Computed values

At the PBEsol level, a sulfur dopant on a selenium site (SSe) in trigonal Th₂N₂Se (P3̄m1, no. 164) (1-in-6 replacement) shows a ΔE_sub of -0.35 eV.